Simulation summary

Q: What does DFT-r2SCAN give for Be1 Pt2 (I4/mmm)?
A: The shear elastic modulus is 85.7 GPa and the Young's modulus E is 230 GPa.

Task: estimate the DFT-r2SCAN result for Al2 Ti1 (P6/mmm).
Answer: shear elastic modulus 59 GPa and Young's modulus E 151 GPa

Task: estimate the DFT-r2SCAN result for TlF3 (Pm-3m).
Answer: shear elastic modulus 26 GPa and Young's modulus E 70 GPa

Q: What does r2SCAN+rVV10 give for K2ZnI4 (P21)?
A: The shear elastic modulus is 6 GPa and the Young's modulus E is 15 GPa.

Experimentally, VN (Fm-3m) has a shear modulus of 142 GPa (NaCl type) and a Young's modulus of 357 GPa (NaCl type).
Q: What does DFT-PBE give for rocksalt vanadium(III) nitride (Fm-3m)?
A: The shear elastic modulus is 156 GPa and the Young's modulus E is 402 GPa.

Task: estimate the DFT-PBE result for L10 TaIr.
Answer: shear elastic modulus 112.7 GPa and Young's modulus E 298 GPa

Q: What does DFT-r2SCAN give for Ge1 Hf1 Pt1 (Pnma)?
A: The shear elastic modulus is 87 GPa and the Young's modulus E is 227 GPa.

Task: estimate the DFT-r2SCAN result for Y3Au7In2 (P-3m1).
Answer: shear elastic modulus 14 GPa and Young's modulus E 40 GPa

Q: What does DFT-r2SCAN give for Hf1 Re2 (P63/mmc)?
A: The shear elastic modulus is 79 GPa and the Young's modulus E is 216 GPa.

Q: What does DFT-r2SCAN give for Ge2 Rh3 V1 (Pmc21)?
A: The shear elastic modulus is 68 GPa and the Young's modulus E is 181 GPa.

Q: What does DFT-r2SCAN give for Be2 Gd1 Sc1 Si2 (P-3m1)?
A: The shear elastic modulus is 84.5 GPa and the Young's modulus E is 198 GPa.

Q: What does DFT-PBE give for Al1 B2 Cr1 O6 (R-3)?
A: The shear elastic modulus is 123.7 GPa and the Young's modulus E is 307 GPa.

Q: What does DFT-PBE give for F6 Hf1 V1 (Fm-3m)?
A: The shear elastic modulus is 33 GPa and the Young's modulus E is 87 GPa.

Q: What does r2SCAN+rVV10 give for I1 O3 Sc1 Sr2 (P4/nmm)?
A: The shear elastic modulus is 32 GPa and the Young's modulus E is 79 GPa.

Task: estimate the DFT-PBE result for B3 Ti1 W1 (Cmcm).
Answer: shear elastic modulus 232.1 GPa and Young's modulus E 551 GPa

Q: What does DFT-r2SCAN give for Ba1 Nb4 O6 (P4/mmm)?
A: The shear elastic modulus is 121 GPa and the Young's modulus E is 302 GPa.

Task: estimate the DFT-r2SCAN result for L21 ScCo2Ge.
Answer: shear elastic modulus 87.5 GPa and Young's modulus E 219 GPa

When TlCdF3 (Pm-3m) is measured, the shear modulus is 22.77 GPa (cubic perovskite, 298 K, Hill average of single-crystal elastic constants, Brillouin scattering).
Q: What does DFT-r2SCAN give for thallium cadmium trifluoride (Pm-3m)?
A: The shear elastic modulus is 23 GPa and the Young's modulus E is 62 GPa.

Q: What does DFT-PBE give for hP12-tungsten diboride (P63/mmc)?
A: The shear elastic modulus is 222.1 GPa and the Young's modulus E is 542 GPa.

Task: estimate the r2SCAN+rVV10 result for Pb1 Pt1 Te1 (Pca21).
Answer: shear elastic modulus 45 GPa and Young's modulus E 118 GPa

Q: What does DFT-r2SCAN give for Cu1 Hf4 Ni1 (I422)?
A: The shear elastic modulus is 16.9 GPa and the Young's modulus E is 49 GPa.

Q: What does DFT-r2SCAN give for VRhPd2 (P4/mmm)?
A: The shear elastic modulus is 97 GPa and the Young's modulus E is 251 GPa.

Task: estimate the DFT-PBE result for LuCu3 (Cmcm) (no spin).
Answer: shear elastic modulus 32 GPa and Young's modulus E 87 GPa

Q: What does DFT-PBE give for Ni1 Ta1 Ti1 (Fddd)?
A: The shear elastic modulus is 51.1 GPa and the Young's modulus E is 140 GPa.

Q: What does r2SCAN+rVV10 give for Ag1 B2 Li1 O4 (P21)?
A: The shear elastic modulus is 20 GPa and the Young's modulus E is 54 GPa.

Q: What does r2SCAN+rVV10 give for ordered HgBr1.5Cl0.5 (Pmc21)?
A: The shear elastic modulus is 6 GPa and the Young's modulus E is 15 GPa.

Task: estimate the DFT-PBE result for C2 Ho1 Ni1 (Amm2).
Answer: shear elastic modulus 99 GPa and Young's modulus E 246 GPa

Task: estimate the r2SCAN+U result for Co1 O6 Pt3 (Cmmm).
Answer: shear elastic modulus 82 GPa and Young's modulus E 218 GPa

Q: What does DFT-PBE give for B2 Be2 Cu3 S7 (C2)?
A: The shear elastic modulus is 53 GPa and the Young's modulus E is 135 GPa.

Q: What does DFT-r2SCAN give for B4 Lu1 Mn1 (Cmmm)?
A: The shear elastic modulus is 205.5 GPa and the Young's modulus E is 463 GPa.

Q: What does DFT-PBE give for PrSiB3 (Cmmm)?
A: The shear elastic modulus is 94.8 GPa and the Young's modulus E is 232 GPa.

Task: estimate the r2SCAN+rVV10 result for CsNaPbO3 (C2/c).
Answer: shear elastic modulus 20 GPa and Young's modulus E 53 GPa